r2SCAN meta-GGA predicts that a (111) slab of Pb₄Li₁₅ (I4̄3d, #220) (remark: on the Li3Pb side of (111), N next to Li, H to Li and Pb) has a barrier to splitting adsorbed NH3 in r2SCAN of 0.81 eV, a transition-state energy for splitting NH3 in r2SCAN of -0.021 eV and an energy of NH3's fragments side by side in r2SCAN of -1.01 eV.

r2SCAN meta-GGA gives a (0001) slab of Ga₄GdNa (P6̄m2, #187) (remark: on the Na side of (0001), N next to Na, H to Ga and Na) a barrier to splitting adsorbed NH3 in r2SCAN of 1.02 eV, a barrier to splitting gaseous NH3 in r2SCAN of 0.63 eV and a transition-state energy for splitting NH3 in r2SCAN of 0.63 eV.

r2SCAN meta-GGA predicts that a (112) slab of Al₂Zn₂Ca (I4/mmm, #139) (remark: on (112), N next to Al and Ca, H to Ca and Zn) has a barrier to splitting adsorbed NH3 in r2SCAN of 1.29 eV, a barrier to splitting gaseous NH3 in r2SCAN of 0.48 eV, an energy of NH3's fragments side by side in r2SCAN of -0.68 eV and a transition-state energy for splitting NH3 in r2SCAN of 0.484 eV.

r2SCAN meta-GGA gives a (110) slab of FeMn₂Ge (F4̄3m, #216) (remark: on (110), next to Mn) a barrier to splitting adsorbed NH3 in r2SCAN of 0.99 eV, a barrier to splitting gaseous NH3 in r2SCAN of 0.13 eV and a transition-state energy for splitting NH3 in r2SCAN of 0.133 eV.